First-principles data

| formula | system | functional | remark | result |
|---|---|---|---|---|
| amorphous SiO2 film surface carrying 4.1 fluorine atoms per nm² | ligand transfer F* + HCOOH → HCOO* + HF, which hands HCOO to a top Si atom (originally bonded to 3 O and 1 F), 1.45 nm² cell | transition-state theory on r2SCAN+rVV10 | this method missed its lab check on barriers; one patch of a glass that a learned potential made; the products lie above the transition state; the surface is metastable, as it has a lower form | log10 of the rate of crossing the barrier in s⁻¹ (from the gas at 1 Torr, per free site, 150 °C) -4.5; log10 of the rate of crossing the barrier in s⁻¹ (from the gas at 1 Torr, per free site, 250 °C) -3.5; log10 of the rate of crossing the barrier in s⁻¹ (from the gas at 1 Torr, per free site, 350 °C) -2.8; log10 of the rate constant of crossing the barrier in s⁻¹ (from the adsorbed state, 150 °C) 0.0; log10 of the rate constant of crossing the barrier in s⁻¹ (from the adsorbed state, 250 °C) 2.1; log10 of the rate constant of crossing the barrier in s⁻¹ (from the adsorbed state, 350 °C) 3.6 |
| amorphous Al2O3 film surface carrying 7.2 fluorine atoms per nm² | ligand transfer F* + SiBr4 → Br* + SiFBr3, which hands Br to a top Al atom (originally bonded to 2 O and 2 F), 1.11 nm² cell | transition-state theory on RPBE//r2SCAN+rVV10 | r2SCAN+rVV10 missed its lab check on barriers; one patch of a glass that a learned potential made; the surface is metastable, as it has a lower form | log10 of the rate of crossing the barrier in s⁻¹ (from the gas at 1 Torr, per free site, 150 °C) -11.4; log10 of the rate of crossing the barrier in s⁻¹ (from the gas at 1 Torr, per free site, 250 °C) -9.1; log10 of the rate of crossing the barrier in s⁻¹ (from the gas at 1 Torr, per free site, 350 °C) -7.6 |
| Ge(111):F with one F per top Ge | etch step (*Ge)3GeF + H2O(g) → (*Ge)3Ge(OH) + HF(g) (H2O replacing F), 1.25 nm² cell | transition-state theory on ωB97M-V//r2SCAN+rVV10 with a CCSD(T) cluster correction | r2SCAN+rVV10 missed its lab check on barriers | log10 of the rate of crossing the barrier in s⁻¹ (from the gas at 1 Torr, per free site, 25 °C) -3.2; log10 of the rate of crossing the barrier in s⁻¹ (from the gas at 1 Torr, per free site, 250 °C) -1.1; log10 of the rate of crossing the barrier in s⁻¹ (from the gas at 1 Torr, per free site, 600 °C) 0.2; log10 of the rate constant of crossing the barrier in s⁻¹ (from the adsorbed state, 25 °C) -1.3; log10 of the rate constant of crossing the barrier in s⁻¹ (from the adsorbed state, 250 °C) 4.3; log10 of the rate constant of crossing the barrier in s⁻¹ (from the adsorbed state, 600 °C) 7.3 |
| H-saturated Si(100)-2×1 (two H per dimer, one on each Si) | reaction Si-H* + Si3H8 → Si-SiH2(SiH3)* + SiH4 (ligand exchange on a hydrogen-ended surface), 1.18 nm² cell | transition-state theory on HSE06-D3(BJ)//r2SCAN+rVV10 with a ωB97M-V cluster correction | not checked against measurements | log10 of the rate of crossing the barrier in s⁻¹ (from the gas at 1 Torr, per free site, 100 °C) -26.0; log10 of the rate of crossing the barrier in s⁻¹ (from the gas at 1 Torr, per free site, 200 °C) -20.5; log10 of the rate of crossing the barrier in s⁻¹ (from the gas at 1 Torr, per free site, 300 °C) -16.9; log10 of the rate of crossing the barrier in s⁻¹ (from the gas at 1 Torr, per free site, 400 °C) -14.3; log10 of the rate constant of crossing the barrier in s⁻¹ (from the adsorbed state, 100 °C) -21.9; log10 of the rate constant of crossing the barrier in s⁻¹ (from the adsorbed state, 200 °C) -14.7 |
| β-Si3N4(0001) (OH: 6.0 nm⁻², NH: 6.0 nm⁻²) | etch step (*N)Si(OH)3 + H2O(g) → *NH + Si(OH)4(g) (H2O breaking the last Si-N back bond; once the site has reacted with 2 H2O), 1.50 nm² cell | transition-state theory on HSE06-D3(BJ)//r2SCAN+rVV10 with a CCSD(T) cluster correction | r2SCAN+rVV10 missed its lab check on barriers; the reference surface relaxed to a lower form; the surface is metastable, as it has a lower form | log10 of the rate of crossing the barrier in s⁻¹ (from the gas at 1 Torr, per free site, 25 °C) -23.2; log10 of the rate of crossing the barrier in s⁻¹ (from the gas at 1 Torr, per free site, 250 °C) -12.6; log10 of the rate of crossing the barrier in s⁻¹ (from the gas at 1 Torr, per free site, 600 °C) -6.9; log10 of the rate constant of crossing the barrier in s⁻¹ (from the adsorbed state, 25 °C) -21.2; log10 of the rate constant of crossing the barrier in s⁻¹ (from the adsorbed state, 250 °C) -6.9; log10 of the rate constant of crossing the barrier in s⁻¹ (from the adsorbed state, 600 °C) 0.8 |